ordered Hf0.5Zr0.5O2 (No. 7), gallium–vacancy defect pair (Ga_Hf–v_O), on the O site with 2 Hf + 1 Zr neighbours at a mean 2.11 Å, net spin 1 μB at charge +2 and 0 μB at charge +1 / HSE06 + one-dimensional multiphonon theory (remark: the host also self-traps holes; such values missed their lab check badly, and real capture can be far faster) / direct nonradiative multiphonon hole capture cross section at T = 300 K, initial charge state +1: 4.3e-18 cm² / direct nonradiative multiphonon hole capture cross section at T = 150 K, initial charge state +1: 2.3e-19 cm² / direct nonradiative multiphonon hole capture cross section at T = 450 K, initial charge state +1: 1.7e-17 cm² / nonradiative hole capture coefficient at 300 K, direct multiphonon emission, for a centre initially in charge state +1: 3.2e-11 cm³/s / E_a(σ_p) near 300 K, q = +1 before capture: 0.10 eV
one rhodium atom incorporated on the aluminum sublattice of Al3Sc at 2.5 Å below the Al/Sc-terminated (111) face / BEEF-vdW on rescaled rev-vdW-DF2 geometries (remark: the same calculation in rev-vdW-DF2 missed its lab check on pure metals) / substitutional energy of Rh at the Al site (μ_Rh and μ_Al from the pure solids): -0.80 eV / energy change on moving the impurity to this site from an equivalent site 4.9 Å below the surface: 0.13 eV
indium zinc oxide (amorphous, 1 In per 2 Zn), Zn atom (bonded to 4 O at 1.92 to 2.04 Å), defect-free, quenched sample 5 / HSE06 on r2SCAN geometries (remark: such values missed their lab check; a learned potential made the glass) / electric quadrupole interaction constant C_Q(⁶⁷Zn): 20.0 MHz
substitutional nitrogen (N_O) with additional hydrogen near the a-Al2O3/a-InGaZn4O7 heterointerface, 0.3 Å into the amorphous Al2O3 from interface 1 / HSE06 (remark: one site in one model; includes a wider rearrangement of the stack; an unsure charge correction; not checked against measurements) / energy released on binding a free H atom, with the defect in charge state +5 both before and after: 3.31 eV / energy released on binding a free H atom, with the defect in charge state +4 both before and after: 3.56 eV / binding energy of H relative to a free H atom (positive if bound), Fermi level at the VBM of amorphous InGaZn4O7: 4.37 eV
cubic boron nitride, magnesium–silicon defect pair (Mg_B–Si_B), in its lowest form at each charge / HSE06 (remark: a charge isn't stable at this strain; not checked against measurements) / ΔE_f at +2% biaxial strain in the (001) plane, lowest-energy defect orientation, q = +1, E_F = E_VBM: -1150 meV
amorphous In-Ga-Zn oxide (In:Ga:Zn = 1:2:1), O atom (bonded to 2 Ga and 1 Zn at 1.89 to 1.98 Å), defect-free, quenched sample 8 / r2SCAN (remark: such values missed their lab check; a learned potential made the glass) / C_Q(¹⁷O): 4.07 MHz / quadrupolar asymmetry parameter η_Q: 0.33
parallel bilayer of CdI2-type ZnCl2 with its upper layer shifted 7/12 of the cell's long diagonal from AbC CaB stacking, sites lettered from the bottom, anions in capitals, AbC AbC is at 1/3 / r2SCAN+rVV10 (remark: not checked against measurements) / relative stacking energy (AbC AbC taken as zero): 5.21 meV per unit cell / van der Waals gap (distance between facing atomic planes): 3.158 Å
acid dissociation equilibrium [Bi(C6H5N3)(H2O)7]³⁺ ⇌ [Bi(C6H5N3)(OH)(H2O)6]²⁺ + H⁺ in water, ligand, in any protonation state: benzotriazole / PBE0-D3(BJ)/SMD//B3LYP-D4 with 12 explicit outer waters (remark: the same calculation in ωB97M-V/SMD missed its lab check; the method's mean absolute error on like measurements is 2.2 log units) / acid dissociation constant (pKa) at 25 °C: 0.0